Crystal & Space group & Case & Functional & Remark & Result \\
\hline
clean GaAs(110) & - & surface Ga atom (bonded to 3 As, and to C of the adsorbate; 0.3 Å below the adsorbate-free surface's top heavy atom) beside intact adsorbed Pt(MeCp)Me3, coverage 0.74 per nm² & r2SCAN ΔSCF on r2SCAN+rVV10 geometries & its lab check passed, but had no case like this; partly dissociated, with a bond stretched by over 18% & gallium 2p3/2 core-electron binding energy shift (ΔCEBE) from the same level in the substrate -0.28 eV; initial-state part of BE(Ga 2p3/2) − BE(substrate Ga 2p3/2) -0.46 eV; Ga 2p3/2 XPS shift due to final-state effects, measured from the substrate's own peak 0.18 eV \\
[Mo(HPO₄)(H₂O)₅]⁺ cation in water & - & octahedral, quartet, ligand bound by 1 phosphoryl O, protonated at phosphoryl O; ligand, in any protonation state: phosphate & B3LYP-D4/C-PCM with 12 explicit outer waters & - & avg. d(Mo–O_phosphoryl) 2.082 Å; average Mo–O distance to the coordinated water molecules 2.149 Å; number of H-bonds donated to outer-shell waters 8; number of HOH···solute hydrogen bonds from the outer waters 5 \\
non-crystalline Ga-Zn oxide of metal composition Ga:Zn = 1:5 & - & Zn atom (bonded to 4 O; 3.99 Å from the defect) at an O vacancy holding one H (charge -1; as H on metal; the missing O was bonded to 4 Zn; nearest metals Zn at 1.6 Å, Zn at 1.8 Å, Zn at 2.1 Å, Zn at 2.3 Å and Zn at 3.1 Å) & HSE06 on r2SCAN geometries & such values missed their lab check; a learned potential made the glass; it may ionize in a larger cell; metals trap two of the electrons, and in HSE06 such forms are almost never as stable as charge +1 & C_Q (e²qQ/h) of ⁶⁷Zn -22.0 MHz \\
bare anatase TiO2(001) & - & recoil ejection of O from the surface, kick along the outward normal to the O atom, which has 2 O-Ti bonds to the surface and lies 0.01 Å below the highest atom, 1.28 nm² cell at 0 K & r2SCAN+rVV10 on r2SCAN geometries & not checked against measurements & unrelaxed removal energy of neutral O (all atoms fixed) 8.76 eV \\
gaseous SbCl2(OtBu)⁻ & - & doublet, anion of: (tert-butoxo)dichloroantimony & ωB97X-D3(BJ) & - & r(Sb-Cl) (center to ligand) 2.608 Å; Sb–O distance 1.953 Å; angle subtended at Sb by two Cl atoms 164 deg; Cl–Sb–O angle 89 deg \\
carbon (C) & Fd3̄m, No. 227 & S_C–N_C complex, charge 0, spin 1/2, about Cs symmetry, nucleus: C with 3 C at 1.50 to 1.54 Å and 1 S at 1.68 Å, 1.68 Å from the atom with the most spin, mean of 2 alike & PBEsol on HSE06 geometries & this charge is never the stable one & A_iso(¹³C) 52.6 MHz; b(¹³C) (where A∥ = a + 2b) 2.65 MHz; integrated spin magnetization in the atom's Voronoi volume 0.037 electrons \\
gas-phase dissociative ionization e⁻ + YCl2(NEt2) → YCl2⁺ + NEt2 + 2 e⁻ & - & - & ωB97M-V//ωB97X-D3(BJ) & not checked against measurements & thermodynamic threshold (T = 0 K) 10.40 eV \\
prereaction complex for the ligand exchange RuF₅(g) + SiH(CH₃)₃(g) → RuHF₄(g) + SiF(CH₃)₃(g) & - & quartet & PBE0-D3(BJ)//ωB97X-D3(BJ) & not checked against measurements & enthalpy change from the free reactants at 298 K -122.7 kJ mol⁻¹ \\